## NaGa(SO4)2 (space group C2/m)
r2SCAN+rVV10 results
G-modulus: 40 GPa
elastic modulus: 96 GPa

## EuHfF7 (space group P21)
r2SCAN+rVV10 results
G-modulus: 29 GPa
elastic modulus: 67 GPa

## Sr3AsN (space group Pm-3m)
r²SCAN results
G-modulus: 43 GPa
elastic modulus: 101 GPa

## orthorhombic BaSi2
r²SCAN results
G-modulus: 21 GPa
elastic modulus: 51 GPa

## ScI3 (space group R-3)
r2SCAN+rVV10 results
G-modulus: 10 GPa
elastic modulus: 24 GPa

## Cu3Ti2 (space group I4/mmm)
r²SCAN results
G-modulus: 54 GPa
elastic modulus: 145 GPa

## Al2CoMn (space group P4/mmm)
r²SCAN results
G-modulus: 100 GPa
elastic modulus: 235 GPa

## Ni3P-type Ta3Ge
r²SCAN results
G-modulus: 77 GPa
elastic modulus: 207 GPa

## CaNaP (space group F-43m)
r²SCAN results
G-modulus: 26 GPa
elastic modulus: 65 GPa

## Sc2TeSe2 (space group C2/m)
r²SCAN results
G-modulus: 32 GPa
elastic modulus: 78 GPa

## Mg2BaSb2 (space group P-3m1)
r²SCAN results
G-modulus: 27 GPa
elastic modulus: 67 GPa

## Fe7Mn6 (space group R-3m)
r²SCAN results
G-modulus: 83 GPa
elastic modulus: 201 GPa